According to transition-state theory on optB88-vdW//r2SCAN+rVV10, the reaction Si(nPr)(OMe)3 → C6H15O3Si* + H* (by C-H scission; Si(nPr)(OMe)3 = trimethoxy(propyl)silane) on clean C54-TiSi$_2$(001) (1.57 nm² cell, gas at 10 Pa) (remark: r2SCAN+rVV10 missed its lab check on sticking probabilities; a lower, reacted state exists; assumes that the H is carried off; includes a rearrangement of the surface; the slab has a lower form; with estimated vibrations) has a log10 of the net rate per site in s⁻¹ at 150 °C, ignoring competing reactions of -1.9, a log10 of the net rate per site in s⁻¹ at 250 °C, ignoring competing reactions of 0.8, a log10 of the net rate per site in s⁻¹ at 350 °C, ignoring competing reactions of 2.4 and a log10 of the net rate per site in s⁻¹ at 450 °C, ignoring competing reactions of 1.9. At the r2SCAN+rVV10 level, Ce-doped m-ZrO$_2$ (P21/c), 12.5 cat% Ce (clamped to the polar phase's (001) plane at -2% biaxial strain, in its own lowest orientation, one quasi-random Zr28Ce4O64 cell) (remark: the monoclinic phase is strongly distorted) shows a ⟨Z*⟩ of Ce of 5.49 e, a ⟨Z*⟩ of Zr of 5.39 e and a ⟨Z*⟩ of O of -2.70 e. According to HSE06-D3(BJ)//r2SCAN+rVV10, the reaction Cl* + H* → HCl(g) (recombinative desorption) at two neighbouring top atoms (Si-Cl and Si-H) on otherwise H-terminated Si(111) (1.15 nm² cell) (remark: not checked against measurements) has a ΔE$_{rxn}$ (separated products) of 3.18 eV, an E$_{rxn}$, adsorbed final state, no desorption of 3.07 eV and a desorption energy of the gaseous product of 0.11 eV. At the binary-encounter-Bethe (BEB) theory on Hartree-Fock orbitals with an ωB97M-V threshold level, gaseous Hf(NH2)3 (name: triamidohafnium) (remark: not checked against measurements; Hartree-Fock's electronic state may differ from DFT's) shows a peak electron-impact TICS of 12.8 Å² and an electron energy at the peak of the ionisation cross section of 72 eV. At the r2SCAN with half a core hole level, an O atom (neighbours Ga at 1.95 Å (which has 4 O), Zn at 2.09 Å (4 O), In at 2.13 Å (5 O), In at 2.28 Å (6 O); 2.47 Å from the defect) at an O vacancy (charge +2; the missing O was bonded to 3 In; nearest metals In at 2.2 Å, In at 2.9 Å, In at 3.0 Å, Zn at 3.1 Å and Ga at 3.6 Å) in amorphous indium gallium zinc oxide with an atomic ratio of In:Ga:Zn = 2:1:2 (remark: such values missed their lab check; a learned potential made the glass) shows a defect-induced shift of the same atom's O K-edge onset of -0.26 eV and a centre-of-gravity shift of the O K-edge absorption spectrum with respect to the same atom in the defect-free cell of -0.18 eV. According to PBEsol, W grown pseudomorphically on Mo(100) (remark: the same calculation in r2SCAN+rVV10 missed its lab check on wetting) has a differential formation energy per atom of monolayer 1, unstrained bulk metal reference (wetting if negative) of 0.40 eV, an energy change per atom on transferring metal from its unstrained bulk to monolayer 2 of 0.06 eV, an energy change per atom on transferring metal from its unstrained bulk to monolayer 3 of -0.02 eV, a formation energy of the first monolayer per unit area, from the bulk metal and the bare substrate of 0.66 J/m², an E$_b$ per atom at 1 ML vs. free atoms (positive = bound) of 8.74 eV and a ΔE$_{bury}$ per atom (first ML beneath one substrate layer) of -0.44 eV. At the r2SCAN on HSE06 geometries level, interstitial N in α-Al2O3 (space group R-3c) (charge +1, spin 1, about C1 symmetry, nucleus: Al with 5 O at 1.78 to 2.00 Å and 1 N at 1.90 Å, 1.9 Å from the atom with the most spin) (remark: a lower, rearranged state exists; the ground state is unsure; the sign means little, as η is near 1) shows a ²⁷Al quadrupolar coupling constant of -6.49 MHz. At the r2SCAN+rVV10 level, H2O adsorbed on hydroxylated monoclinic HfO2(-111), with 2.3 terminal OH, 2.3 bridging OH and 2.3 H2O per nm² (coverage 0.76 per nm², intact) shows a shortest bond length between an O atom of the adsorbate and an Hf atom of the surface of 2.28 Å, a shortest hydrogen bond (O-H···O), adsorbate H to acceptor of 1.62 Å and a largest O-H bond length change upon adsorption of 0.052 Å. At the HSE06 ΔSCF on r2SCAN geometries level, a Zn atom (neighbours O at 1.94, 1.95, 1.95 and 2.01 Å; nearest metal In at 2.95 Å) in InGaZnO$_4$ (amorphous, low density, 4.75 g/cm³) (defect-free, quenched sample 7) (remark: not checked against measurements; a learned potential made the glass) shows a core-electron binding energy shift ΔCEBE of Zn 2p from the Zn mean in the defect-free film of -0.49 eV. According to r2SCAN+rVV10, a surface Ni atom (bonded to 5 Si, and to 2 C of the adsorbate; 0.2 Å above the adsorbate-free surface's top heavy atom) beside reacted MgCp2 (split into C5H5Mg (on Ni) and C5H5 (on Ni and Si)) on bare NiSi (010) substrate (Pnma axes, b < a, c) (coverage 0.89 per nm²) (remark: the thin slab distorts; the surface is metastable, as it has a lower form; other products may be lower) has a minimum Ni–Si bond length of 2.31 Å, a distance from Ni to its farthest bonded Si neighbor of 2.62 Å, a minimum substrate–adsorbate bond length d(Ni–C) of 2.21 Å and a d$_{max}$(Ni–C_ads) of 2.26 Å. At the r2SCAN+rVV10 level, the band of the bend of CH bonded to two C and Ru (mixed with the C-C stretch of CH bonded to two C and Ru; the 2nd highest in wavenumber of 7 such; one mode per cell) at the reacting site after the step aniline → NHPh* + H* (aniline dissociates at a bond to H) on bare Ru(0001) (1.0 nm² cell) (remark: such values missed their lab check in r2SCAN+rVV10; the product may have lower forms) shows a harmonic frequency of 1379 cm⁻¹ and an ω$_{harm}$ (D in place of H) of 1228 cm⁻¹. At the r2SCAN ΔSCF on r2SCAN+rVV10 geometries level, a surface N atom (bonded to 3 H and Al; donating an H bond to F, donating 2 H bonds to N; level with the adsorbate-free surface's top heavy atom) beside reacted XeF2 (split into Xe (with no bond to the surface), F (with no bond to the surface) and F (on Al)) on AlN(0001) with three NH$_2$ and one NH$_3$ per four outermost Al atoms, one on each (coverage 1.00 per nm²) (remark: its lab check passed, but had no case like this; the slab has an unscreened polarization field; other products may be lower) shows a final-state relaxation term in BE(N 1s) − BE(substrate N 1s) of 1.33 eV. At the B2GP-PLYP-D3(BJ)//ωB97X-D3(BJ) level, gaseous Zr(OMe)2 (name: dimethoxozirconium) (remark: not checked against measurements; a ground state's spin is unsure) shows a VIE of 5.90 eV, an adiabatic ionisation energy of 5.66 eV and an adiabatic electron affinity (EA_a) of 0.65 eV. At the HSE06 level, F on Se's site in free-standing monolayer 1T-ZrSe2 (remark: a shallow level, mostly set by the cell's size; depends on the cell's size; such values missed their lab check) shows a (+/0) level relative to the valence band maximum of 1.03 eV, a (+/0) level's depth below the conduction band minimum of 0.17 eV and a (+1/0) charge transition level relative to the vacuum level of -5.15 eV. At the a collision-limit estimate on CCSD(T)//PBE0-D3(BJ) level, the gas-phase reaction Ir(allyl)(CO)2 → Ir(allyl)(CO) + CO (remark: not checked against measurements) shows an upper-bound log10 k(p→∞) at 200 °C, with k in s⁻¹ of -7.4, an upper-bound log10 k(p→∞) at 300 °C, with k in s⁻¹ of -3.0 and an upper-bound log10 k(p→∞) at 400 °C, with k in s⁻¹ of 0.2. At the rev-vdW-DF2 level, Ti(N(CH3)2)2Cl2 + AlCl2 → Ti(N(CH3)2)2Cl + AlCl3 (all species adsorbed on Al3Ti(110), Al termination) (remark: this method missed its lab check) shows an activation energy E$_a$ (reference: reactants adsorbed separately) of 0.46 eV. According to PBE0-D3(BJ)//ωB97X-D3(BJ), gaseous RuH(CH3)(tmm)(CO)2 (tmm: trimethylenemethane) (remark: a species has a lower, rearranged form) has an E$_T$ − E$_S$ of 12.7 kJ/mol. At the ωB97M-V//PBE0-D3(BJ) level, the gas-phase reaction Co(EtCp)2 → Co(EtCp) + EtCp (remark: not checked against measurements; a ground state's spin is unsure) shows a Δ$_r$H(298 K) of 352.4 kJ/mol. At the r2SCAN+rVV10 level, HfI$_4$ on Ir(111) precovered with 0.25 ML O in fcc sites, (2×2) cell (coverage 0.98 per nm², intact) (remark: partly dissociated, with a bond stretched by over 18%; at best metastable, as a reacted form is lower in r2SCAN+rVV10; a bond of the surface opens) shows a net atoms-in-molecules (Bader) charge on the adsorbate of 1.16 e and a work function change upon adsorption of -0.27 eV. At the r2SCAN+rVV10//rev-vdW-DF2 level, Mo(CO)6 adsorbed on the Mo (110) facet (remark: the same calculation in rev-vdW-DF2 missed its lab check) shows an energy of adsorption (negative = exothermic) of -5.26 eV and a formation energy ΔE$_f$ with respect to solid molybdenum and gaseous CH$_4$, H$_2$O and H$_2$ of 7.90 eV. At the PBEsol level, the step along [011] on the Al-ended (100) surface of NiAl (space group Pm-3m, #221) (unreconstructed, one layer high, from the vicinal (6 -1 1) surface with terraces 12.2 Å wide, lowest-energy edge termination in PBEsol at midway chemical potentials, whose least coordinated atom is Al with 7 neighbours, with 1 fewer Al atom per period than the crystal and its terraces would have, for the Ni atom with 12 neighbours within 2.98 Å) shows an outward relaxation perpendicular to the vicinal surface relative to the bulk-terminated position of 0.02 Å, a mean bond-length relaxation (d − d$_{bulk}$)/d$_{bulk}$ of -0.7 % and a centre of the occupied d band (ε$_d$ − E$_F$) of -2.31 eV. According to CCSD(T)//ωB97X-D3(BJ), the gas-phase ion-pair formation e⁻ + InH2Et → InHEt⁺ + H⁻ + e⁻ (remark: not checked against measurements) has a reaction threshold energy from thermochemistry at 0 K of 8.43 eV. At the r2SCAN + T-matrix and Boltzmann transport level, In on Ge's site in rutile GeO2 (space group P42/mnm) (charge -1, no free-carrier scattering, 1e20 defects/cm³) (remark: this method missed its lab check on dopants that give free carriers) shows a mean inverse phonon lifetime at 1.5 THz from the defect mass difference alone of 0.058 ns⁻¹, a mean inverse phonon lifetime at 2 THz from the defect mass difference alone of 0.20 ns⁻¹, a mean inverse phonon lifetime at 3 THz from the defect mass difference alone of 1.6 ns⁻¹, a mean inverse phonon lifetime at 4 THz from the defect mass difference alone of 12 ns⁻¹, a mean inverse phonon lifetime at 6 THz from the defect mass difference alone of 24 ns⁻¹ and a mean inverse phonon lifetime at 8 THz from the defect mass difference alone of 14 ns⁻¹. At the r2SCAN level, a Zn atom (bonded to 4 O at 1.85 to 2.10 Å) in amorphous In-Ga-Zn oxide (In:Ga:Zn = 2:3:1) (defect-free, quenched sample 1) (remark: such values missed their lab check; a learned potential made the glass) shows a ⁶⁷Zn NMR quadrupolar coupling parameter C_Q of -26.4 MHz and an electric-field-gradient (EFG) asymmetry η of 0.71. According to PBE0-D3(BJ)//ωB97X-D3(BJ), the abstraction reaction RhCl(CO)$_2$ + H → Rh(CO)$_2$ + HCl in the gas phase (remark: the same calculation in ωB97M-V missed its lab check on transition metals' reaction enthalpies) has a Δ$_r$H(298 K) of -59.8 kJ/mol. At the ωB97M-V/C-PCM//B3LYP-D4 level, the aqueous cleavage of the Si-Si bond of Si(SiH3)(OH)2-SiH3 (a cluster model of silicon) by F⁻ with NH4⁺ (3 further explicit waters, etchant at 1 mol/L, its parts already together, associative path) (remark: this method missed its lab check) shows a maximum Gibbs energy rise from the reactants or any minimum to a later transition state at 25 °C of 37.9 kJ/mol and a log10 of the per-bond transition state theory rate in s⁻¹ at 25 °C with 1 M preformed etchant complex of 6.2. At the harmonic transition-state theory on r2SCAN+rVV10//rev-vdW-DF2 level, the decomposition of adsorbed cyclo[C(CH$_2$CH$_3$)(SiI$_2$)CHCHCHCH] to surface-bound ethylcyclopentadienyl and SiI$_2$ on the silicon-terminated (011) face of IrSi (lattice constants b < a < c) (remark: the same calculation in rev-vdW-DF2 missed its lab check on barriers; a lower path, on which other bonds change too, may exist) shows a log10 of the rate constant of the forward reaction in s⁻¹ at 200 °C of 1.9, a log10 of the rate constant of the forward reaction in s⁻¹ at 300 °C of 4.0, a log10 of the rate constant of the forward reaction in s⁻¹ at 400 °C of 5.5 and a log10 of the backward rate constant in site⁻¹ s⁻¹ at 300 °C and unit coverages of 3.5. At the PBEsol ΔSCF on r2SCAN+rVV10 geometries level, a Si atom (in Cl2HSi; bonded to H and 2 Cl, and to 3 Cu of the surface) of reacted SiHCl3 (split into Cl2HSi (on Cu) and Cl (on Cu)) on bare Cu(111) (coverage 1.14 per nm²) (remark: not checked against measurements; other products may be lower) shows a vacuum-referenced Si 2p3/2 BE shift (WF of the adsorbate-free surface added) from Si coordinated to H and 3 Cl in SiHCl$_3$ vapor of -3.63 eV. At the transition-state theory on rev-vdW-DF2//r2SCAN+rVV10 level, the reaction MoOCl4 → MoOCl3* + Cl* at a full inhibitor layer of butylphosphonic acid (bound by BuPO3H2 → PC4H10O3* + ½ H2; 5.4 per nm²), less one molecule per cell, on clean (110) facet of W (1.48 nm² cell, gas at 10 Pa) (remark: not checked against measurements; each molecule is taken to wait as the bound ion; the adsorbed precursor is ionized, so this holds only at about one per cell; the inhibitors move aside, over an unknown barrier; the reference layer relaxed to a lower form; with estimated vibrations) shows an activation energy of the reaction from the adsorbed state, from the local Arrhenius slope at 400 °C of 1.20 eV, a decadic logarithm of the rate coefficient in s⁻¹ for reaction out of the adsorbed state at 400 °C of 2.8 and a log10 of the gross forward rate per site in s⁻¹ at 400 °C, not corrected for the reverse reaction of 2.8. According to r2SCAN + defect scattering theory, N in an interstitial position ($\mathrm{N_{i}}$) in CaSi (space group Cmcm, #63) (remark: not checked against measurements) has an isotropic average of the dilute-limit defect resistivity per at.% of 41.2 μΩ cm per at.%, a dρ_0,a/dc (c → 0) of 38.9 μΩ cm per at.%, a specific residual resistivity along the b axis (dilute limit) of 63.7 μΩ cm per at.% and a residual resistivity increase per at.% of defects along [001], dilute limit of 21.0 μΩ cm per at.%. At the r2SCAN+rVV10 level, the reaction O-H* + MoCp2H2 → O-MoH2(C5H5)* + CpH (MoCp2H2 = bis(cyclopentadienyl)dihydridomolybdenum) on methylated a-SiO$_2$ (SiOCH model) with 2.8 Si-CH$_3$ and 1.4 OH per nm² (1.45 nm² cell) (remark: this method missed its lab check on barriers; one patch of a glass that a learned potential made; the slab may have a lower form) shows an activation energy from the adsorbed state of 1.82 eV and a TS energy relative to separated reactants of 0.93 eV. At the LAK on r2SCAN geometries level, an O atom (bonded to 3 In; 3.40 Å from the defect) at interstitial H (charge -1; as H on metal; nearest metals In at 1.8 Å, Ga at 1.8 Å, In at 3.1 Å, Ga at 3.1 Å and In at 3.4 Å) in amorphous indium gallium zinc oxide with an atomic ratio of In:Ga:Zn = 3:1:1 (remark: such values missed their lab check; a learned potential made the glass; usually not the lowest form at this charge) shows a nuclear quadrupole coupling constant C_Q of ¹⁷O of 5.23 MHz.